Simulation summary

Hf₄CN₂ in I4/mmm was studied in LDA, where its bulk modulus equals 241 GPa. ScIn₂Al₃N₆ in P31m was studied in PET-OMat-S (machine-learned potential), where its bulk modulus equals 150 GPa. Within PET-OMat-S (machine-learned potential), NbVN2 in P-6 is found to have a bulk modulus of 293 GPa. HfMoFe4 in P63mc was studied in PET-OMat-S (machine-learned potential), where its bulk modulus equals 135 GPa. ordered CuI₀.₇₅Br₀.₂₅ in P4̄3m was studied in GFN1-xTB (tight binding), where its bulk modulus equals 53 GPa. Ta₅Sb₃As in Cm was studied in PET-OMAD-S (machine-learned potential), where its bulk modulus equals 116 GPa. ordered AlP₀.₅As₀.₅ in Pmn2₁ was studied in PBEsol, where its bulk modulus equals 79 GPa. BiSbSTe₂ in R3m was studied in PET-OMat-S+D3(BJ) (machine-learned potential), where its bulk modulus equals 38 GPa.